{"formula": "ScGa5Al2N8", "sg": "Cm", "case": "Sn substituting for Ga (site 5 of 5), 1 in 10", "xc": "SevenNet-0 (machine-learned potential)", "substitutional energy [eV]": 1.81}